First-principles data

formula; symmetry; case; functional; energy of the cheapest swap of two unlike atoms [eV]
ScRhAl5; P4/mmm; -; r²SCAN; 1.92
AgSbSe; Pnma; -; r²SCAN; 1.33
Mn2Pd3; Cmmm; elements: metals; r²SCAN; -0.06
GdPt3; Pm-3m; -; r²SCAN; 3.51